DFT results

Calculations on Ru(CH$_{2}$C(CH)CH$_{2}$)(CO)$_{3}$ adsorbed on the Ru(10$\bar{1}$1) surface with optB88-vdW//rev-vdW-DF2 (remark: the same calculation in rev-vdW-DF2 missed its lab check) yield an energy of formation from Ru(s), CH$_{4}$(g), H$_{2}$O(g) and H$_{2}$(g) of 5.81 eV.

Calculations on MoHCp2 adsorbed on Mo(111) with rev-vdW-DF2 (remark: this method missed its lab check; some starts fell apart, so it may be short-lived) yield a formation energy (reference species: Mo(s), CH$_{4}$(g), H$_{2}$(g)) of 7.16 eV.

With DD-PBE0, we obtain for a single water molecule incorporated molecularly or as two hydroxyl groups in amorphous indium gallium zinc oxide (In:Ga:Zn = 1:2:1) (at a site beside a void where it rests at charge 0 as two hydroxyls, with O bonded to Ga at 1.94 Å, Zn at 2.23 Å, In at 2.29 Å, and O bonded to Ga at 2.10 Å, Ga at 2.13 Å, Zn at 2.44 Å, Fermi level at the conduction band minimum, against water vapour) (remark: a learned potential made the glass; not checked against measurements, and a related check on crystals missed; without dispersion; one site in one model) a charged-state formation energy (q = 0) of -0.31 eV.

With rev-vdW-DF2, we obtain for CH3N(C)CH2CH(CH2)O adsorbed on Ni(111) (remark: this method missed its lab check) an E$_{f}$ (vs. CH$_{4}$(g), NH$_{3}$(g), H$_{2}$O(g), H$_{2}$(g)) of 5.00 eV.

Calculations on hydrogen interstitial close to the amorphous HfO$_{2}$/amorphous InGaZnO$_{4}$ interface (1.7 Å into the amorphous HfO2 from interface 1, bonded to 1 O at charge +1, bonded to 1 O at charge -1, Fermi level at the VBM of amorphous InGaZnO4, against H2 molecules) with HSE06 (remark: one site in one model; not checked against measurements) yield a ΔH$_{f}$ (q = +1) of -4.05 eV.

With HISS, we obtain for interstitial O in amorphous In-Ga oxide (In:Ga = 1:5) (at a site where it rests at charge 0 as a peroxide ion, with O bonded to Ga at 2.00 Å, Ga at 2.02 Å, and O bonded to Ga at 1.86 Å, In at 2.52 Å, Fermi level at the conduction band minimum, against ½O2) (remark: a learned potential made the glass; not checked against measurements, and a related check on crystals missed; a single hole may be bound too weakly; one site in one model) a charged-state formation energy (q = -1) of 0.06 eV.

With HSE06, we obtain for an O vacancy near the interface of amorphous Al2O3 on amorphous InGaZnO4 (6.4 Å into the amorphous InGaZnO4 from interface 1, at a site bonded to 2 In + 2 Zn, Fermi level at the VBM of amorphous InGaZnO4, against O2 molecules) (remark: one site in one model; not checked against measurements) a ΔH$_{f}$ (q = +1) of 0.62 eV and a ΔH$_{f}$ (q = 0) of 3.03 eV.

Calculations on hydrogen interstitial near the interface between monoclinic HfO$_{2}$(001) and amorphous SiO$_{2}$ (5.6 Å into the monoclinic HfO2 from interface 2, bonded to 1 O at charge +1, bonded to 3 Hf at charge -1, Fermi level at the VBM of monoclinic HfO2, against H2 molecules) with HSE06 (remark: one site in one model; the H stays a proton, with its electrons on the stack's own atoms; not checked against measurements) yield a ΔH$_{f}$ (q = 0) of 2.69 eV.

Calculations on interstitial oxygen in amorphous indium gallium oxide (In:Ga = 1:2) (at a site where it rests at charge 0 as a peroxide ion, with O bonded to Ga at 1.82 Å, and O bonded to Ga at 1.81 Å, Ga at 2.22 Å, Fermi level at the conduction band minimum, against ½O2) with HSE06 (remark: a learned potential made the glass; not checked against measurements, and a related check on crystals missed; one site in one model; includes a lasting rearrangement of the glass) yield a charged-state formation energy (q = -2) of -1.75 eV.

With r2SCAN+rVV10//rev-vdW-DF2, we obtain for BN on Al-terminated γ-TiAl(110) (remark: the same calculation in rev-vdW-DF2 missed its lab check; the slab's lower magnetic state isn't used) a reaction energy to form it from the gases BH$_{3}$, NH$_{3}$ and H$_{2}$ of -1.41 eV.

Calculations on an interstitial N2 molecule in amorphous In-Zn oxide (In:Zn = 1:5) (at a site beside a void where it rests at charge 0 as an N2 molecule, with N bonded to Zn at 2.48 Å, and N bonded to no metal, Fermi level at the conduction band minimum, against N2 gas) with DD-PBE0 (remark: a learned potential made the glass; not checked against measurements; without dispersion; one site in one model) yield a charged-state formation energy (q = 0) of 2.26 eV.

Calculations on N occupying the oxygen site in amorphous 3:2:1 In-Ga-Zn oxide (E$_{F}$ = E$_{C}$, μ = ½E(N$_{2}$) and ½E(O$_{2}$), site with original d(O–Ga) = 1.82 Å, d(O–Zn) = 1.88 Å, d(O–In) = 2.14 Å) with r2SCAN (remark: a learned potential made the glass; not checked against measurements, and a related check on crystals missed; one site in one model) yield a charged-state formation energy (q = +1) of 4.30 eV and a charged-state formation energy (q = -1) of 4.51 eV.